First-principles data

Q: What does DFT (r2SCAN) give for indium replacing gallium at the phosphorus core of the Lomer edge dislocation in GaP (F$\bar{4}$3m) (Burgers vector 1/2⟨110⟩, line along ⟨110⟩, glide plane (001), core structure: 5/7 ring, one defect per 15.4 Å of line) (remark: this method missed its lab check in Si; the crystal between the cell's cores is strongly sheared)?
A: The binding energy to the dislocation (positive = attractive) at a Fermi level 0.34 eV above the VBM is 0.66 eV and the binding energy to the dislocation (positive = attractive) at a Fermi level 1.14 eV above the VBM is 0.66 eV.

Task: estimate the r2SCAN on PBEsol geometries result for niobium atoms randomly occupying nickel lattice sites in NiSi (Pnma) (defect-to-lattice-site ratio 6.2:100, corresponding to 12% of the nickel positions) (remark: a cell changed shape, which a film might not allow; not fully relaxed).
Answer: DOS at E$_{F}$ 0.34 states/(eV atom)

Task: estimate the hybrid DFT (HSE06) result for an As vacancy near the interface of Al2O3 on In0.5Ga0.5As(110) (5.0 Å into the In0.5Ga0.5As from interface 1, the upper (110) face of In0.5Ga0.5As against Al2O3, at a site bonded to 2 Ga + 2 In) (remark: one site in one model).
Answer: net spin moment, q = -2 1 Bohr magnetons, minimum Ga-In distance across the vacancy (q = -2) 2.76 Å and maximum on-site spin moment from Hirshfeld partitioning, on In, charge state -2 0.20 Bohr magnetons

Task: estimate the ωB97X-D3(BJ) result for gaseous Rh(C2H4)2(C2H5)(acac)I (acac: acetylacetonate).
Answer: electric dipole magnitude 6.12 D

Q: What does r2SCAN+rVV10 on rev-vdW-DF2 geometries give for an ordered monolayer of the alcohol C10H5F17O (R-OH → RO* + H*, R = 1H,1H,2H,2H-perfluorodecyl, H* on a surface anion) on clean rutile GeO$_{2}$ (110) surface (2.8 molecules/nm², 1 per cell) (remark: not checked against measurements; sensitive to the slab's thickness)?
A: The SAM formation energy per molecule vs the unfunctionalized surface and gas-phase precursor (negative if exothermic) is -2.46 eV.

Q: What does r2SCAN+rVV10 give for O/Ir(111) with 5.2 O atoms nm⁻² adsorbed on the originally clean surface (0.76 nm^2 surface supercell)?
A: The average Bader charge, before surface modification, on surface Ir atoms that receive 1 added O is -0.07 e, the ⟨q$_{Bader}$⟩ after modification, surface Ir coordinated by 1 added O is 0.24 e, the pre-modification average Ir–Ir back-bond distance (bonds that remain unbroken) at surface Ir sites that bind 1 added O is 2.699 Å and the d$_{bb}$(Ir–Ir), mean over intact back bonds, after modification, surface Ir bonded to 1 added O is 2.712 Å.

Q: What does LDA on r2SCAN+rVV10 geometries give for a short-circuited CoAl/PbZr$_{0.5}$Ti$_{0.5}$O$_{3}$/CoAl (001) heterostructure with Co-terminated CoAl and with PbZr$_{0.5}$Ti$_{0.5}$O$_{3}$ in the tetragonal P4mm phase (17 cation planes thick, ending in (Zr,Ti)O2, ordered alloy, CsCl-type CoAl strained to fit the film, abrupt single-domain model) (remark: the same calculation in r2SCAN+rVV10 missed its lab check; sensitive to spin; a band edge is near the Fermi level in r2SCAN+rVV10, so carriers may spill into the film; includes any change in the interface's bonding)?
A: The change in electron barrier height on polarisation reversal (pointing away from the electrode minus towards it) is 1.13 eV.

Task: estimate the DFT (PBEsol) result for interstitial C in a stack of monoclinic HfO2(010) between TiN(001) electrodes with 7.5 more O per nm² (0.7 Å from the electrode's outer plane at interface 1, 9.4×10¹³ per cm²) (remark: one site in one model; not checked against measurements).
Answer: formation energy at the electrode's Fermi level (against graphite) 1.26 eV

Task: estimate the PBEsol on r2SCAN+rVV10 geometries result for a short-circuited Pt(111)/wurtzite Al$_{0.67}$Sc$_{0.33}$N(0001)/Pt(111) capacitor (8 cation planes thick, ordered alloy with zigzag chains of the rarer cation, fcc Pt strained to fit the film, abrupt single-domain model, polarized from bottom to top, with one N vacancy in the outermost layer at the top interface, one per 55 Å², neutral cell) (remark: not checked against measurements).
Answer: energy of vacancy formation (uncorrected, N$_{2}$ reservoir at 0 K) 1.79 eV

Task: estimate the PBEsol on HSE06 geometries result for a Si vacancy (charge +1; spin moment 1 μB; 7.6 Å into the Si from the interface; nearest its centre are Si at 2.0 Å, Si at 2.1 Å and Si at 2.5 Å) in a stack of SiO$_{2}$/Si(001) stack under +1.5% biaxial strain (tensile) (remark: atoms' shifts narrowly missed their lab check; one small model of the interface).
Answer: defect-induced Si 2p core-level binding-energy shift without final-state effects, for an individual atom 2.0 Å from the defect centre 0.78 eV, defect-induced Si 2p core-level binding-energy shift without final-state effects, for an individual atom 2.1 Å from the defect centre 0.84 eV, defect-induced Si 2p core-level binding-energy shift without final-state effects, for an individual atom 2.5 Å from the defect centre 0.32 eV, defect-induced Si 2p core-level binding-energy shift without final-state effects, for an individual atom 2.7 Å from the defect centre 0.83 eV, defect-induced Si 2p core-level binding-energy shift without final-state effects, for an individual atom 3.5 Å from the defect centre 0.53 eV and defect-induced Si 2p core-level binding-energy shift without final-state effects, for an individual atom 3.6 Å from the defect centre 0.48 eV

Q: What does r2SCAN on r2SCAN+rVV10 geometries give for an I atom (in I3Si; bonded to Si, and to Ti of the surface; one of 2 alike) of reacted SiI4 (split into I3Si (on Ti) and I (on Ti)) on clean (100)-oriented TiN surface (coverage = 0.86/nm2) (remark: other products may be lower)?
A: The Bader charge on I in the ground state is -0.48 e, the Bader atomic charge q(I) in the core-hole final state, hole charge counted is 0.02 e and the gain in QTAIM electron population of the adsorbate due to the core hole (exaggerates the charge transfer) is 0.68.

Task: estimate the ωB97M-V/C-PCM//B3LYP-D4 result for the HCl-assisted H$_{2}$O$_{2}$ oxidation of the Si-Si bond of the Si model cluster SiH(SiH$_{3}$)F-SiH$_{3}$ in aqueous solution (3 additional explicit water molecules, 1 M preassociated etchant, stepwise oxidation) (remark: this method missed its lab check).
Answer: G(reactant complex) − G(separated reactants) at 25 °C 16.4 kJ/mol, free energy of the adduct intermediate relative to the isolated reactants at 25 °C 75.2 kJ/mol, Gibbs energy of the second transition state relative to the separated reactants (2 Si-O bonds form, Si-Si breaks, O-O breaks and H transfer, 25 °C) 108.7 kJ/mol and relative free energy of the product complex (PC) at 25 °C, with the sum of the isolated reactants set to zero -516.5 kJ/mol